At the r2SCAN level, K2NaSnOF5 in I4mm shows a formation energy of -2.76 eV/atom.
According to r2SCAN, NbVMo4 in P21/m (biaxially strained by +2.4% in the (001) plane) has a volume of 16.0 Å³/atom.
According to SCAN, NbSi5C6 in P-4m2 has a density of states within about 0.4 eV of the Fermi level of 0.241 states/eV per atom.
At the rVV10 level, C18H4I4N4S4 in P-1 shows a theoretical band gap of 1.36 eV.
According to PET-OMat-S (machine-learned potential), Sr4MgZn3Ge4 in C2/m has a volume of 25.8 Å³/atom.
According to PBEsol, Ir3Sn4 in C2/m (under uniaxial strain of -1.2% in the [100] direction) has a volume of 19.7 Å³/atom.
At the r2SCAN level, 15R-SiC in R3m (-0.8% uniaxial strain along [1-100]) shows a mean transverse strain of 0.110 %.
According to HSE06, MnAu5Al in P4/mmm has a formation energy of -0.27 eV/atom.
According to PET-OMAD-S (machine-learned potential), Ag6BiPS6 in R3 has a lowest optical phonon at the zone centre (negative if imaginary) of 11.93 cm⁻¹.
According to DD-RSH-CAM, CdBe2HgTe4 in I-42m has a theoretical smallest direct gap of 2.006 eV.
According to LDA, ordered Mg0.5Zn0.5O in Pmn21 has an energy relative to the Pm order of 0.581 meV/atom.
At the r²SCAN+rVV10 level, CoPtBr6 in C2/m (non-spin-polarized) shows a lattice constant a of 6.336 Å, a lattice constant b of 10.87 Å, a lattice constant c of 6.194 Å, a density of 5.734 g/cm³ and a mean distance to the nearest neighbour of 2.432 Å.
At the LDA level, In2AlBN4 in P-6m2 (remark: doubtful: it includes the strain energy of another functional's geometry) shows a formation energy of 0.11 eV/atom.
At the HSE06 level, Sr3Li2Zn2As4 in P-3m1 (remark: doubtful: it includes the strain energy of another functional's geometry) shows a formation energy of -0.98 eV/atom.
According to r2SCAN, CaRhSe3 in Cmcm (biaxially strained by +1% in the (001) plane) has a density of states within about 0.2 eV of the Fermi level of 0.541 states/eV per atom, an energy relative to the unstrained cell of 1.443 meV/atom and a mean in-plane stress, positive in tension of 1.061 GPa.
At the HSE06 level, PdNi2InSb in P3m1 (biaxially strained by +2% in the (0001) plane) shows a density of states within about 0.2 eV of the Fermi level of 0.385 states/eV per atom, an energy relative to the unstrained cell of 11.64 meV/atom and a mean in-plane stress, positive in tension of 5.339 GPa.
According to r2SCAN, Nb2WVSe8 in Cmmm (remark: doubtful) has a largest spin moment on one atom of 1.977 μB.
According to HSE06, LiBi3O8 in C2/m (remark: doubtful) has a theoretical band gap of 0.93 eV.
At the HSE06 level, Ti3MoSi4 in Pmmm (biaxially strained by -3% in the (001) plane) shows a density of states within about 0.2 eV of the Fermi level of 0.364 states/eV per atom.
According to MACE-MPA-0 (machine-learned potential), UAu4Al in F-43m has a shear modulus (Hill average) of 16.33 GPa, a Young's modulus (Hill average) of 46.55 GPa, an elastic constant C11 of 120.2 GPa, an elastic constant C12 of 96.28 GPa, an elastic constant C44 of 20.08 GPa and a Poisson's ratio (Hill average) of 0.426.
At the LDA level, Au2SnSb in Imma (remark: doubtful: it includes the strain energy of another functional's geometry) shows a formation energy of 0.05 eV/atom.
At the r2SCAN level, ReWCr10 in P-1 (+1% biaxial strain in the (001) plane) shows a density of states within about 0.4 eV of the Fermi level of 0.768 states/eV per atom, an energy relative to the unstrained cell of 3.909 meV/atom and a mean in-plane stress, positive in tension of 5.069 GPa.
According to GLLB-SC, S in P3221 (at p = 1.5 GPa) has a mean electron effective mass of 0.72 m_e.
At the r2SCAN level, AgCu in P21/m (under uniaxial strain of +0.75% in the [001] direction) shows a lattice constant a of 6.814 Å, a lattice constant b of 2.789 Å, a lattice constant c of 6.985 Å, a density of 9.822 g/cm³, a mean distance to the nearest neighbour of 2.586 Å and a shortest distance from Cu to its first shell of neighbours of 2.493 Å. Measurements on unstrained AgCu (amorphous) find a density of 9.75 g/cm³ (metallic glass).
According to PBEsol, Pt7Ag in Fm-3m has a formation energy of -0.01 eV/atom.
At the HSE06+BSE level, CsICl6 in R-3 (-4.5% biaxial strain in the (0001) plane, other dimensions held) shows a binding energy of the lowest direct exciton of 1.342 eV, an energy of the lowest bright exciton of 2.348 eV and an onset of strong absorption (10 per μm) of 2.309 eV.
At the PBEsol level, CaPd2SiP in I4mm (-0.5% uniaxial strain along [100]) shows a volume of 16.5 Å³/atom.
According to WC, Ca6HfS8 in Fm-3m has a theoretical smallest direct gap of 2.152 eV.
According to SCAN+rVV10, Al2ZrO5 in Cmcm has a formation energy of -3.50 eV/atom.
At the PBEsol level, YZnGa in Imm2 shows a volume of 19.3 Å³/atom.
At the r2SCAN level, ZnMoF6 in R-3 shows a lattice constant a of 5.057 Å, a lattice constant c of 14.14 Å, a density of 4.379 g/cm³ and a mean distance to the nearest neighbour of 1.973 Å.
According to r2SCAN, Sb2O5 in Pbam has an energy relative to the C2/c structure of 64.96 meV/atom.